Calculated properties

orthorhombic GaPSe2S2 (P222) by r2SCAN+rVV10 => S 3p orbital occupancy per atom 4.5, centroid of the occupied S 3p PDOS (E_VBM = 0) -3.11 eV
monoclinic Rb5GaBr6 (C2/m) by r2SCAN+rVV10 => Rb 4p orbital occupancy per atom 6.0, centroid of the occupied Rb 4p PDOS (E_VBM = 0) -9.61 eV, Ga 4s orbital occupancy per atom 1.9, centroid of the occupied Ga 4s PDOS (E_VBM = 0) -2.74 eV, Ga 4p orbital occupancy per atom 0.9, Br 4p orbital occupancy per atom 5.7
monoclinic Cu3Mn3Te2O16 (Cm) by r2SCAN+U => Te 5p orbital occupancy per atom 1.2, occupied Te 5p band center relative to the Fermi level -6.44 eV, O 2p orbital occupancy per atom 4.9, occupied O 2p band center relative to the Fermi level -3.63 eV
tetragonal TaPt5Zn4 (P4/mmm) by r2SCAN => Ta 5d orbital occupancy per atom 4.0, occupied Ta 5d band center relative to the Fermi level -2.99 eV, Pt 5d orbital occupancy per atom 9.2, occupied Pt 5d band center relative to the Fermi level -3.67 eV, Zn 3d orbital occupancy per atom 10, occupied Zn 3d band center relative to the Fermi level -7.47 eV
orthorhombic Sc6Pd5Ge (Immm) by r2SCAN => Sc 3d orbital occupancy per atom 1.7, occupied Sc 3d band center relative to the Fermi level -2.40 eV, Pd 4d orbital occupancy per atom 9.3, occupied Pd 4d band center relative to the Fermi level -3.63 eV, Ge 4s orbital occupancy per atom 1.5, occupied Ge 4s band center relative to the Fermi level -8.84 eV
triclinic C30H30Er2N2O16 (P-1) by r2SCAN+rVV10 => N 2p orbital occupancy per atom 2.9, centroid of the occupied N 2p PDOS (E_VBM = 0) -3.89 eV, H 1s orbital occupancy per atom 0.6, centroid of the occupied H 1s PDOS (E_VBM = 0) -5.07 eV, Er 5d orbital occupancy per atom 1.1, centroid of the occupied Er 5d PDOS (E_VBM = 0) -3.58 eV
tetragonal HfCr2Pt9 (P4/mmm) by r2SCAN => Hf 5d orbital occupancy per atom 2.9, occupied Hf 5d band center relative to the Fermi level -3.95 eV, Cr 3d orbital occupancy per atom 4.9, occupied Cr 3d band center relative to the Fermi level -2.04 eV, Pt 5d orbital occupancy per atom 8.9, occupied Pt 5d band center relative to the Fermi level -3.64 eV
trigonal RbLiTcCl6 (P-31c) by r2SCAN+rVV10 => Rb 4p orbital occupancy per atom 6.0, centroid of the occupied Rb 4p PDOS (E_VBM = 0) -9.07 eV, Tc 4d orbital occupancy per atom 5.1, centroid of the occupied Tc 4d PDOS (E_VBM = 0) -2.78 eV, Cl 3p orbital occupancy per atom 5.5, centroid of the occupied Cl 3p PDOS (E_VBM = 0) -2.02 eV
monoclinic Co3AlO6 (C2/m) by r2SCAN+U => Co 3d orbital occupancy per atom 7.0, occupied Co 3d band center relative to the Fermi level -3.46 eV, Al 3p orbital occupancy per atom 0.6, occupied Al 3p band center relative to the Fermi level -5.11 eV, O 2p orbital occupancy per atom 5.1, occupied O 2p band center relative to the Fermi level -3.82 eV
V6Cr5Co (Immm) by r2SCAN => V 3d orbital occupancy per atom 3.9, occupied V 3d band center relative to the Fermi level -1.76 eV, Cr 3d orbital occupancy per atom 5.2, occupied Cr 3d band center relative to the Fermi level -1.69 eV, Co 3d orbital occupancy per atom 7.8, occupied Co 3d band center relative to the Fermi level -2.63 eV
Zn3Fe8GaO16 (Pm) by r2SCAN+U => Ga 4p orbital occupancy per atom 0.8, centroid of the occupied Ga 4p PDOS (E_VBM = 0) -5.90 eV, O 2p orbital occupancy per atom 5.2, centroid of the occupied O 2p PDOS (E_VBM = 0) -4.71 eV
rhombohedral InSn3I8 (R-3m) by r2SCAN+rVV10 => I 5p orbital occupancy per atom 5.2, occupied I 5p band center relative to the Fermi level -2.95 eV